First-principles data

## Zr3Se2 (I4/mmm)
rVV10 results
ΔH_f: -1.01 eV atom⁻¹